DFT results

compound	case	theory	mean Born effective charge of Sc [e]	mean Born effective charge of Zr [e]	mean Born effective charge of O [e]
polar orthorhombic (Pca21) ZrO2 with Sc on 12.5% of the cation sites and compensating vacancies on 3.12% of the O sites	(001) layer biaxially strained by 0%, one Zr28Sc4O62 quasirandom cell, no configurational averaging	r2SCAN+rVV10	3.96	5.32	-2.66